First-principles data

silicon, Ta at an interstitial site, charge +2, spin 3/2, about Td symmetry, nucleus: Si with 4 Si at 2.35 to 2.36 Å, 6.1 Å from the atom with the most spin, mean of 24 alike by DD-PBE0 on HSE06 geometries (remark: sensitive to the k-mesh; the isotropic part lacks core polarization) => ²⁹Si isotropic hf coupling (A$_{xx}$ + A$_{yy}$ + A$_{zz}$)/3 -1.70 MHz, b(²⁹Si) (A∥ = a + 2b) -0.33 MHz